Calculated properties

Ba3Mg2Cu2P4 (P-3m1, trigonal) / HSE06 / computed smallest valence-to-conduction band separation at the same k-point: 1.41 eV / computed E_gap with SO coupling: 0.82 eV / D_calc: 4.45 g cm⁻³ / energy relative to competing phases: 3 meV per atom
SrPb5Cu2S7 (P1, triclinic) / HSE06 / computed smallest valence-to-conduction band separation at the same k-point: 1.72 eV